| Crystal | Space group | Functional | Result |
|---|---|---|---|
| YZn$_{3}$P$_{3}$ | P6$_{3}$/mmc, no. 194 | an optimally tuned hybrid (PBE-based, with a spin-orbit correction) | calculated lowest direct band gap minus fundamental band gap from the optimally tuned hybrid 1.10 eV |
| WN2 | P6422 | an optimally tuned hybrid (PBE-based, with a spin-orbit correction) | calculated lowest direct band gap minus fundamental band gap from the optimally tuned hybrid 0.09 eV |
| InGaSe$_{2}$ | P3m1, no. 156 | an optimally tuned hybrid (PBE-based, with a spin-orbit correction) | calculated lowest direct band gap minus fundamental band gap from the optimally tuned hybrid 0.79 eV |
| CuGaSnSe$_{4}$ | I$\bar{4}$, no. 82 | an optimally tuned hybrid (PBE-based, with a spin-orbit correction) | calculated lowest direct band gap minus fundamental band gap from the optimally tuned hybrid 0.00 eV |
| wurtzite MgSe | P63mc | an optimally tuned hybrid (PBE-based, with a spin-orbit correction) | calculated lowest direct band gap minus fundamental band gap from the optimally tuned hybrid 0.00 eV |
| Ba3Hf2O7 | I4/mmm | an optimally tuned hybrid (PBE-based, with a spin-orbit correction) | calculated lowest direct band gap minus fundamental band gap from the optimally tuned hybrid 0.03 eV |
| zincblende MgTe | - | an optimally tuned hybrid (PBE-based, with a spin-orbit correction) | calculated lowest direct band gap minus fundamental band gap from the optimally tuned hybrid 0.00 eV |
| CsYF$_{4}$ | Cmcm, no. 63 | an optimally tuned hybrid (PBE-based, with a spin-orbit correction) | calculated lowest direct band gap minus fundamental band gap from the optimally tuned hybrid 0.04 eV |
| Ca$_{2}$V$_{2}$O$_{7}$ | P$\bar{1}$, no. 2 | an optimally tuned hybrid (PBE-based) | calculated lowest direct band gap minus fundamental band gap from the optimally tuned hybrid 0.04 eV; tuned percentage of short-range HF exchange 23.5 %; Wannier spread Ω of the orbital used for tuning 1.04 Å² |
| SrGeO$_{2}$ | Pmmn, no. 59 | an optimally tuned hybrid (PBE-based, with a spin-orbit correction) | calculated lowest direct band gap minus fundamental band gap from the optimally tuned hybrid 0.00 eV |
| SnGeO$_{4}$ | Cmmm, no. 65 | an optimally tuned hybrid (PBE-based, with a spin-orbit correction) | calculated lowest direct band gap minus fundamental band gap from the optimally tuned hybrid 0.00 eV |
| BaGeSi$_{3}$O$_{9}$ | P$\bar{6}$c2, no. 188 | an optimally tuned hybrid (PBE-based, with a spin-orbit correction) | calculated lowest direct band gap minus fundamental band gap from the optimally tuned hybrid 0.23 eV |
| Ag$_{4}$TeO$_{5}$ | C2/c, no. 15 | an optimally tuned hybrid (PBE-based, with a spin-orbit correction) | calculated lowest direct band gap minus fundamental band gap from the optimally tuned hybrid 0.00 eV |
| AlSiTe | R$\bar{3}$m, no. 166 | an optimally tuned hybrid (PBE-based, with a spin-orbit correction) | calculated lowest direct band gap minus fundamental band gap from the optimally tuned hybrid 0.27 eV |
| Ag2AlBS4 | I-4 | an optimally tuned hybrid (PBE-based, with a spin-orbit correction) | calculated lowest direct band gap minus fundamental band gap from the optimally tuned hybrid 0.21 eV |
| Cs$_{3}$GaO$_{3}$ | C2/m, no. 12 | an optimally tuned hybrid (PBE-based, with a spin-orbit correction) | calculated lowest direct band gap minus fundamental band gap from the optimally tuned hybrid 0.00 eV |
| Cu2HgSiSeS3 | Cm | an optimally tuned hybrid (PBE-based, with a spin-orbit correction) | calculated lowest direct band gap minus fundamental band gap from the optimally tuned hybrid 0.00 eV |
| Sr$_{2}$ZnMoO$_{6}$ | P2$_{1}$/c, no. 14 | an optimally tuned hybrid (PBE-based, with a spin-orbit correction) | calculated lowest direct band gap minus fundamental band gap from the optimally tuned hybrid 0.19 eV |
| Cu$_{2}$Ga$_{2}$SeS$_{3}$ | C2, no. 5 | an optimally tuned hybrid (PBE-based, with a spin-orbit correction) | calculated lowest direct band gap minus fundamental band gap from the optimally tuned hybrid 0.00 eV |
| Sr2OsH6 | Fm-3m | an optimally tuned hybrid (PBE-based, with a spin-orbit correction) | calculated lowest direct band gap minus fundamental band gap from the optimally tuned hybrid 0.13 eV |
| Ag$_{2}$ZnIn$_{2}$S$_{5}$ | Cm, no. 8 | an optimally tuned hybrid (PBE-based, with a spin-orbit correction) | calculated lowest direct band gap minus fundamental band gap from the optimally tuned hybrid 0.00 eV |
| Zn$_{3}$Se$_{2}$S | Cc, no. 9 | an optimally tuned hybrid (PBE-based, with a spin-orbit correction) | calculated lowest direct band gap minus fundamental band gap from the optimally tuned hybrid 0.00 eV |
| AgZn$_{2}$GaS$_{4}$ | I$\bar{4}$2m, no. 121 | an optimally tuned hybrid (PBE-based, with a spin-orbit correction) | calculated lowest direct band gap minus fundamental band gap from the optimally tuned hybrid 0.00 eV |
| Cu2Al2TeS3 | C2 | an optimally tuned hybrid (PBE-based, with a spin-orbit correction) | calculated lowest direct band gap minus fundamental band gap from the optimally tuned hybrid 0.00 eV |